DFT results

The (010) surface of ZrGe (space group Pnma) (7.9 Å film) was studied in PET-OMat-S (machine-learned potential), where its E_surf equals 1.4 J/m2. The (11-20) surface of SnHfGe2 (space group R3m) (8.7 Å film) was studied in PET-OMAD-S (machine-learned potential) (remark: doubtful: the cells may differ in a second way, such as a distortion that only some of them made, so their differences needn't come from the stated change), where its E_surf equals -0.3 J/m2. The (11-20) facet of 2H-InAs (film 6.5 angstroms in thickness) was studied in PBE+D3(BJ) (remark: doubtful: it includes the strain energy of another functional's geometry), where its E_surf equals 0.6 J/m2. Measurements on InAs (F-43m) find a surface energy of 0.43 J/m² (single crystal, (110) face, indentation). The (001) facet of monoclinic GeSiN₂O (space group No. 4) (film 9.6 angstroms in thickness) was studied in WC (remark: doubtful: it includes the strain energy of another functional's geometry), where its E_surf equals 1.6 J/m2. Within PBEsol, the (010) facet of monoclinic Li₂ZnGeO₄ (space group No. 12) (film 4.4 angstroms in thickness) is found to have an E_surf of 1.4 J/m2. Within PBE+D4, the (0001) facet of 4H hexagonal Ag (film 4.7 angstroms in thickness) (remark: doubtful: it includes the strain energy of another functional's geometry) is found to have an E_surf of 1.2 J/m2. Measurements on Ag (Fm-3m) find a mean surface energy of 1.1 J/m² (at the melting point). The (100) facet of orthorhombic OsB₂ (film 8.7 angstroms in thickness) was studied in PBEsol (remark: doubtful: it includes the strain energy of another functional's geometry), where its E_surf equals 2.7 J/m2. Within Stillinger-Weber (force field), the (110) facet of beta-GaN (film 9.5 angstroms in thickness) is found to have an E_surf of 2.4 J/m2. Within PBEsol, the (0001) facet of beta-Si₃N₄ (film 5.8 angstroms in thickness) is found to have an E_surf of 2.8 J/m2. When Si3N4 (phase not stated) is measured, the mean surface energy is 1.8 J/m² (powder, clean, not oxidised). The (110) facet of B2 HfRu (film 6.8 angstroms in thickness) was studied in PET-OMAD-S (machine-learned potential), where its E_surf equals 2.4 J/m2. Within PBE, the (100) facet of monoclinic Sc₄O₃Se₂S (space group No. 5) (film 17.5 angstroms in thickness) (remark: doubtful: the cells may differ in a second way, such as a distortion that only some of them made, so their differences needn't come from the stated change) is found to have an E_surf of -0.3 J/m2. Within LDA, the (10-10) facet of NiAs-type NiBi (space group No. 194) (film 3.6 angstroms in thickness) is found to have an E_surf of 1.0 J/m2. Within PBE, the (100) facet of matlockite-type SrFCl (film 4.2 angstroms in thickness) is found to have an E_surf of 0.2 J/m2. The (010) surface of Si2N2O (space group Cmc21) (11.1 Å film) was studied in PBEsol (remark: doubtful: it includes the strain energy of another functional's geometry), where its E_surf equals 2.1 J/m2. The (100) surface of ZrCuSiAs (space group P4/nmm) (7.3 Å film) was studied in PET-MAD-S 1.6 (machine-learned potential), where its E_surf equals 1.7 J/m2. The (110) facet of B2 WMo (film 9.0 angstroms in thickness) was studied in PET-MAD-S 1.6 (machine-learned potential), where its E_surf equals 3.2 J/m2. Within optB88-vdW, the (110) facet of cubic TaC (film 9.5 angstroms in thickness) is found to have an E_surf of 3.6 J/m2. When TaC (phase not stated) is measured, the mean surface energy is 1.29 J/m² (1373 K). Within PBEsol, the (100) facet of tetragonal Mg₃F₂Br₄ (space group No. 139) (film 3.9 angstroms in thickness) is found to have an E_surf of 0.3 J/m2. The (001) facet of B1 InN (film 11.6 angstroms in thickness) was studied in PBEsol, where its E_surf equals 0.9 J/m2. The (100) facet of tetragonal LaSbTe (space group No. 129) (film 8.7 angstroms in thickness) was studied in PBE (remark: doubtful: it includes the strain energy of another functional's geometry), where its E_surf equals 0.7 J/m2. Within PBEsol, the (11-20) facet of rhombohedral In₅P₂AsSb₂ (space group No. 160) (film 8.7 angstroms in thickness) is found to have an E_surf of 0.5 J/m2. Within PET-OMat-S (machine-learned potential), the (11-20) facet of trigonal Ga₂NAs (space group No. 156) (film 3.6 angstroms in thickness) is found to have an E_surf of 0.0 J/m2. Within PBEsol, the (101) surface of NiS (space group P42/mmc) (5.7 Å film) is found to have an E_surf of 0.5 J/m2. The (10-10) facet of hexagonal InVC₂ (space group No. 186) (film 5.9 angstroms in thickness) was studied in PBEsol, where its E_surf equals 1.6 J/m2. Within PBE, the (010) surface of InGaN2 (space group R-3m) (4.8 Å film) is found to have an E_surf of 1.5 J/m2. The (11-20) facet of trigonal AlBN₂ (space group No. 156) (film 5.7 angstroms in thickness) was studied in TPSS (remark: doubtful: it includes the strain energy of another functional's geometry), where its E_surf equals 0.7 J/m2. Within PBEsol, the (100) facet of tetragonal BaBiO₂Br (space group No. 107) (film 4.1 angstroms in thickness) is found to have an E_surf of 0.4 J/m2. The (010) facet of orthorhombic GaAl₄Sb₅ (space group No. 44) (film 10.9 angstroms in thickness) was studied in PBEsol, where its E_surf equals 0.6 J/m2. Within MS2, the (010) facet of monoclinic GaAl₂As₂P (space group No. 8) (film 6.0 angstroms in thickness) (remark: doubtful: it includes the strain energy of another functional's geometry) is found to have an E_surf of 0.9 J/m2. Within PBEsol, the (100) surface of Pt2GeSi (space group Pmn21) (5.5 Å film) is found to have an E_surf of 1.5 J/m2. The (110) facet of β-SrSi₂ (film 6.3 angstroms in thickness) was studied in SevenNet-0 (machine-learned potential), where its E_surf equals 0.5 J/m2. The (11-20) surface of Ti2VCN2 (space group P3m1) (4.4 Å film) was studied in r2SCAN (remark: doubtful: it includes the strain energy of another functional's geometry), where its E_surf equals 3.2 J/m2.